Simulation summary

crystal  case  functional  remark  result
(CH3)3CNH2 adsorbed on CH2CHCHCH2-precovered Ru(0001) with 2.0 CH2CHCHCH2 per nm²  slab area 1.02 × 10⁻¹⁴ cm² per cell  r²SCAN+rVV10//rev-vdW-DF2  the same calculation in rev-vdW-DF2 missed its lab check on clean surfaces  energy of adsorption (negative = exothermic) -1.17 eV; ΔE_ads relative to the clean surface (positive = weaker adsorption) 0.48 eV
AlH(CH3)2* on Al/Ir-terminated IrAl(110) precovered with 9.8 F*/nm²  slab area 1.02 × 10⁻¹⁴ cm² per cell  rev-vdW-DF2  this method missed its lab check on clean surfaces; the surface itself rearranges; the layer rearranges into a higher form than its reference, and a lower one may exist; an adsorbed state may be short-lived; it may split as it lands; the layer has a lower arrangement that the search missed; the search may have missed a lower arrangement of the layer; may include a further rebuilding of the surface  energy of adsorption (negative = exothermic) -4.08 eV
RuCp2 adsorbed on bare rutile GeO2(110)  not dissociated, surface concentration 0.93E14 cm-2  RPBE-D3//r²SCAN+rVV10  not checked against measurements; depends on the slab's thickness  adsorption energy, defined as E(adsorbate/surface) − E(surface) − E(free adsorbate) -0.77 eV
Ni(iPr-amd)2 adsorbed on Al/Ni-terminated NiAl(110) precovered with 4.9 C2H5 per nm²  1.64 nm² cell, iPr-amd: N,N'-diisopropylacetamidinate  RPBE//rev-vdW-DF2  the same calculation in rev-vdW-DF2 missed its lab check on clean surfaces  energy of adsorption (negative = exothermic) 0.66 eV
SiH2Cl2 adsorbed on AlN(10-10) with one NH2 on each top Al and one H on each top N  not dissociated, surface concentration 1.08E14 cm-2  RPBE-D3//r²SCAN+rVV10  not checked against measurements; partly dissociated, with a bond stretched by over 18%  adsorption energy, defined as E(adsorbate/surface) − E(surface) − E(free adsorbate) -0.91 eV
SiHMe3 adsorbed on fluorinated rutile TiO2(110), with 5.2 terminal F and 5.2 bridging F per nm²  not dissociated, surface concentration 0.87E14 cm-2  rev-vdW-DF2//r²SCAN+rVV10  not checked against measurements; depends on the slab's thickness; the surface is metastable, as it has a lower form; at best metastable, as a reacted form is lower in r2SCAN+rVV10  adsorption energy, defined as E(adsorbate/surface) − E(surface) − E(free adsorbate) -0.27 eV
Si3H8* on TaSi2(10-12) (Si-terminated) with 7.9 Br per nm² pre-adsorbed  slab area 1.53 × 10⁻¹⁴ cm² per cell  rev-vdW-DF2  this method missed its lab check on clean surfaces; the surface itself rearranges; an adsorbed state may be short-lived; it may split as it lands; the layer has a lower arrangement that the search missed; may include a further rebuilding of the surface  energy of adsorption (negative = exothermic) -0.41 eV
Co(CH2CHCH2)(CO)3 adsorbed on the CH2CHCH2-precovered (2.6 nm⁻²), Co/Si-terminated CoSi(100) surface  slab area 1.56 × 10⁻¹⁴ cm² per cell  RPBE//rev-vdW-DF2  the same calculation in rev-vdW-DF2 missed its lab check on clean surfaces  energy of adsorption (negative = exothermic) 1.28 eV